DFT results

With r²SCAN, we obtain for YNi4Al (Cmmm) a calculated band gap of 0.00 eV.